| Compound | Space group | Method | V/N [Å³/atom] |
|---|---|---|---|
| ordered In₀.₇₅Ga₀.₂₅N | Pm | PET-MAD-S 1.6 (machine-learned potential) | 14.4 |
| ordered ZnS₀.₅Se₀.₅ | P4̄m2 | DFT-PBE | 21.7 |